Simulation summary

Crystal, Space group, Case, Theory, Remark, Result
CoPt2Sc, "P4/mmm, no. 123", -, HISS, -, magnetic moment 0.53 μB/atom
HfIn2, "P4/mmm, no. 123", "neutral hafnium monovacancy, supercell of 24 atoms, under hafnium-rich conditions", MACE-MPA-0 (machine-learned potential), -, formation energy E_f 1.21 eV
Sc2C3N6, R-3c, "B substituting for C, 1 in 12", HSE06 hybrid DFT, -, length of lattice vector a 5.988 Å; c 28.95 Å; average nearest-neighbor distance at the 2-coordinate dopant site 1.320 Å; relative variation of the volume per atom 0.266 %
Cu5Pt5Y2, "Pmmm, no. 47", "neutral yttrium-on-platinum antisite defect (next to 4 Cu, 5 Pt and 3 Y), 24-site supercell, all Δμ = 0 relative to the elemental phases", r2SCAN meta-GGA, -, formation energy E_f 0.76 eV
GaAl3P3Sb, P3m1, "neutral Ga vacancy, 32-atom cell", PBEsol+SOC, "doubtful: the moment doesn't fit the electron count, so bands are partly filled on this k-mesh", net spin magnetisation per cell 0.859 Bohr magnetons; maximum local spin moment 0.205 Bohr magnetons; magnitude of the largest atomic orbital magnetic moment 0.004 Bohr magnetons
CoSi2WZr, "I-4m2, no. 119", -, HSE06 hybrid DFT, -, density of states within about 0.4 eV of the Fermi energy 0.359 states/eV per atom; spin polarisation in the vicinity of the Fermi level 1.23 %; maximum local spin moment 1.957 Bohr magnetons
PtTe2, P63mc, "sheet, 3 layers", r²SCAN+D3(BJ), -, density of states within about 0.2 eV of the Fermi energy 0.235 states/eV per atom
BiMgPt6, "P4/mmm, no. 123", "neutral platinum monovacancy (next to 4 Mg and 8 Pt), 32-site supercell, all Δμ = 0 relative to the elemental phases", r²SCAN+SOC, doubtful: it includes the strain energy of another functional's geometry, formation energy E_f 1.77 eV